Q: What does r²SCAN+rVV10 and r²SCAN give for epsilon-indium monoselenide (remark: signs depend on the cell's orientation)?
A: The piezoelectric stress constant (e22) is 0.00 C/m2.

Q: What does r²SCAN give for CrAl2InS6 [No. 15]?
A: The phonon free energy Fph(50 K) is 47 meV per atom, the phonon free energy Fph(100 K) is 44 meV per atom, the phonon free energy Fph(200 K) is 31 meV per atom, the phonon free energy Fph(298 K) is 9 meV per atom, the phonon free energy Fph(600 K) is -99 meV per atom and the phonon free energy Fph(1000 K) is -300 meV per atom.

Q: What does r²SCAN+U give for AgCuFeF6 [C2/c]?
A: The frequency of the highest phonon mode is 551 cm^-1, the highest zone-centre LO frequency is 551 cm^-1, the average phonon frequency is 249 cm^-1, the Debye temperature from the mean phonon frequency is 477 K, the widest phononic band gap is 27 cm^-1 and the ZPE is 46.2 meV per atom.

Q: What does r²SCAN+rVV10 give for ZnHoCsSe3 [No. 63] (remark: without LO-TO splitting)?
A: The highest phonon wavenumber at q = 0 (without LO–TO splitting) is 235 cm^-1.

Q: What does r²SCAN give for SnCu2Se2S [No. 36] (T/K = 300)?
A: The cubic-to-harmonic force ratio in percent at classical thermal displacements is 24, the four-phonon share of heat-carrying phonon scattering in per cent is 17 and the percentage contribution of tunneling to thermal conductivity is 2.

Task: estimate the r²SCAN result for HoPO4 [I41/amd] (at 600 K).
Answer: κph 7.7 W/(m·K), isotopically pure κph 7.7 W/(m·K), lattice thermal conductivity including grain-boundary scattering (100 nm grains) 5.3 W/(m·K), lattice contribution to the thermal diffusivity 2.5 mm²/s, isochoric heat capacity per unit volume 3.06 MJ/(m³ K) and anharmonic phonon line width in % of frequency (heat-capacity-weighted average) 2.2

Task: estimate the r²SCAN result for β-V2N [P-31m].
Answer: single-axis rms displacement u_rms (V, 298 K) 0.055 Å and single-axis rms displacement u_rms (N, 298 K) 0.057 Å

Task: estimate the r²SCAN result for gamma-lead tetragermanate (remark: signs depend on the cell's orientation).
Answer: piezoelectric stress constant (e14) 0.16 C/m2, piezoelectric stress constant (e16) -0.90 C/m2, piezoelectric stress constant (e21) -0.75 C/m2, piezoelectric stress constant (e22) -1.11 C/m2, piezoelectric stress constant (e23) -0.65 C/m2 and piezoelectric stress constant (e25) -0.36 C/m2